First-principles data

Q: What does scalar-relativistic CCSD(T) give for the He–V pair (neutral atoms, isolated) (lowest electronic state found, unrestricted calculation) (remark: unlike r2SCAN's)?
A: The net number of unpaired spins (0.2 Å apart) is 1, the net number of unpaired spins (0.6 Å apart) is 1, the net number of unpaired spins (1.1 Å apart) is 3, the net number of unpaired spins (1.2 Å apart) is 3, the net number of unpaired spins (1.3 Å apart) is 3 and the net number of unpaired spins (1.4 Å apart) is 3.

Q: What does ωB97X-D3(BJ) give for gaseous RhMe(CO)3⁻ (doublet, anion of: tricarbonyl(methyl)rhodium)?
A: The zero-point energy is 1.611 eV.